Crystal & Symmetry & System & Method & Result & measured \\
\hline
BaPd3As4 & P6/mmm & - & r2SCAN & cell volume per atom 25 Å3/atom & - \\
Dion–Jacobson perovskite RbSr$_{2}$Nb$_{3}$O$_{10}$ & - & - & a calculation of effective masses (r2SCAN on HSE06's structure, without spin-orbit coupling) & vertical energy spacing from the valence band edge to the next band below 0.00 eV; r2SCAN minimum direct CB1–CB2 splitting near the CBM 0.43 eV; minimum splitting between the top two valence bands near the VBM 0.00 eV & - \\
orthorhombic RbTlCrO$_{4}$ & Pnma, No. 62 & - & HSE06 & calculated E$_{g}$^dir 3.55 eV & - \\
tetragonal KSn$_{2}$Br$_{5}$ & I4/mcm, No. 140 & - & r2SCAN+rVV10 & magnetization M 0.0 Bohr magnetons per atom & - \\
monoclinic Zn$_{8}$Ti$_{3}$SnO$_{16}$ & Pm, No. 6 & - & HSE06 & calculated energy band gap 3.4 eV & - \\
triclinic ordered Mg$_{0.5}$Zn$_{0.5}$Se$_{2}$C$_{2}$N$_{2}$ & P1, No. 1 & - & r2SCAN & magnetization M 0.0 Bohr magnetons per atom & - \\
SiNCl & Pmmn & - & r2SCAN+D4 & density ρ 2.68 g cm⁻³; decomposition energy ΔE$_{d}$ (compound minus competing phases) 275 meV atom⁻¹ & - \\
β-As$_{2}$Te$_{3}$ & - & - & vdW-DF3-opt2 & density ρ 6.31 g cm⁻³; decomposition energy ΔE$_{d}$ (compound minus competing phases) -6 meV atom⁻¹ & As2Te3 (monoclinic, C2/m): density = 6.25 g/cm³ \\
orthorhombic Cu$_{2}$AsPS$_{2}$ & C222$_{1}$, No. 20 & - & r2SCAN & magnetization M 0.0 Bohr magnetons per atom & - \\
NaSeH & R3m & - & r2SCAN+rVV10, averaged at 300 K & average hole effective mass 1.09 m₀ & - \\
tetragonal YBiO$_{2}$Te & I4mm, No. 107 & - & r2SCAN & density ρ 7.71 g cm⁻³; decomposition energy ΔE$_{d}$ (compound minus competing phases) 145 meV atom⁻¹; atomization energy per atom 4.97 eV atom⁻¹ & - \\
rhombohedral GdOsH$_{6}$ & R3m, No. 160 & - & r2SCAN & ΔE$_{f}$ -0.2 eV atom⁻¹ & - \\
monoclinic PbSnI$_{4}$ & P2$_{1}$/m, No. 11 & - & r2SCAN & hole effective mass in the heaviest direction 4.70 m₀; vertical energy spacing from the valence band edge to the next band below 0.04 eV; smallest vertical gap to the next band up among states near the conduction band edge 0.00 eV; minimum splitting between the top two valence bands near the VBM 0.00 eV; magnitude of the exchange splitting of the conduction band edge 0.00 eV; abs(E$_{v}$↑ − E$_{v}$↓) 0.00 eV & - \\
tetragonal LaAgBi$_{2}$ & P4/nmm, No. 129 & - & r2SCAN+rVV10 & current spin polarization (I$_{maj}$ − I$_{min}$)/(I$_{maj}$ + I$_{min}$) 0.0 % & - \\
YScFe4 & F-43m & - & PBE & cell volume per atom 15 Å3/atom & - \\
Nb2B & Cmcm & - & PBEsol & logarithmic average phonon frequency ω$_{log}$ 23.5 meV; London penetration depth λ$_{L}$ in the clean limit 42 nm; ξ$_{clean}$ 799 nm; product λ⟨ω²⟩ of EPC constant and mean square phonon frequency 372 meV² & - \\
perovskite TlCrO$_{3}$ & - & - & r2SCAN & magnetization M 0.0 Bohr magnetons per atom & - \\
monoclinic Li$_{3}$BN$_{2}$ & C2/m, No. 12 & - & r2SCAN+rVV10 & static ε$_{r}$ 26 & - \\
trigonal ordered Ga$_{0.2}$Al$_{0.8}$N & P3m1, No. 156 & - & r2SCAN & slope of wavenumber versus pressure for the highest mode at the Brillouin zone centre 4.34 cm⁻¹ per GPa; Grüneisen parameter γ of the highest Γ-point mode 1.05; dω/dP of the highest Raman-active mode 4.34 cm⁻¹ per GPa; minimum Grüneisen parameter of zone-center modes above 50 cm⁻¹ -0.14; bulk modulus from hydrostatic compression 208 GPa; maximum zone-center phonon frequency without the nonanalytic correction 860 1/cm & - \\
tetragonal Ta$_{2}$Si & I4/mcm, No. 140 & - & r2SCAN+rVV10 & density ρ 13.57 g cm⁻³; decomposition energy ΔE$_{d}$ (compound minus competing phases) -5 meV atom⁻¹; atomization energy per atom 7.79 eV atom⁻¹; D(E$_{F}$) 0.47 per eV per atom & density = 13.54 g/cm³ (X-ray) \\
cubic ScPtAs & F$\bar{4}$3m, No. 216 & - & r2SCAN & cell volume per atom 19 Å3/atom & - \\
ThHfO4 & P2/c & - & r2SCAN & cell volume per atom 14 Å3/atom & - \\
monoclinic ZrTaTe$_{6}$ & Pm, No. 6 & - & r2SCAN+rVV10 & ΔE$_{f}$ -0.6 eV atom⁻¹ & - \\
elpasolite Cs$_{2}$NaInCl$_{6}$ & - & - & r2SCAN+rVV10 & cell volume per atom 29 Å3/atom & - \\
BaInGeH & P3m1 & - & r2SCAN & magnetization M 0.0 Bohr magnetons per atom & - \\
trigonal Ti$_{2}$NbB$_{4}$Cl$_{2}$ & P$\bar{3}$m1, No. 164 & - & r2SCAN+rVV10 & magnetization M 0.0 Bohr magnetons per atom & - \\
rhombohedral Rb$_{2}$SbSiF$_{9}$ & R3m, No. 160 & - & r2SCAN & calculated energy band gap 6.0 eV & - \\
hexagonal NaMgSn & P6$_{3}$/mmc, No. 194 & - & r2SCAN+rVV10 & ΔE$_{f}$ -0.2 eV atom⁻¹ & - \\
hexagonal WMo$_{2}$Se$_{6}$ & P$\bar{6}$m2, No. 187 & - & r2SCAN+D4 & density ρ 7.31 g cm⁻³; decomposition energy ΔE$_{d}$ (compound minus competing phases) 7 meV atom⁻¹ & - \\
tetragonal BaAuSn$_{3}$ & P4/nmm, No. 129 & - & PBEsol with the coupling to phonons & γ 4.74 mJ/(mol K²) & - \\
tetragonal LiSrP & P4/nmm, No. 129 & gap: G0W0, wavelength: 589, thickness: 100 & G0W0@r2SCAN & calculated G0W0 band gap to which the spectrum is shifted 1.94 eV & - \\
monoclinic Ag$_{2}$HgI$_{4}$ & P2$_{1}$, No. 4 & - & r2SCAN & density ρ 5.69 g cm⁻³; decomposition energy ΔE$_{d}$ (compound minus competing phases) 29 meV atom⁻¹; atomization energy per atom 1.91 eV atom⁻¹ & Ag2HgI4 (α (tetragonal)): density = 6.02 g/cm³ \\